Computed values

InAlSe₂Te in #8, +1.6% equibiaxial strain in (001), other strain components zero
functional: r2SCAN+D3(BJ)
E_strain: 5.251 meV atom⁻¹
average of the two in-plane principal stresses (tension taken as positive): 1.961 GPa

InGa₇Se₆S₂ in #156, uniaxial [112̄0] strain of -2%
functional: r2SCAN+D3(BJ)
E_strain: 2.960 meV atom⁻¹
uniaxial stress σ (positive in tension): -1.981 GPa

Ge2SeTe in R3m, +3% biaxial strain in the (0001) plane, other dimensions held
functional: rev-vdW-DF2
E_strain: 13.89 meV atom⁻¹
average of the two in-plane principal stresses (tension taken as positive): 2.626 GPa

Ga₂AlP₂As in #44, +3% equibiaxial strain in (010), other strain components zero
functional: r²SCAN
E_strain: 22.50 meV atom⁻¹
average of the two in-plane principal stresses (tension taken as positive): 5.435 GPa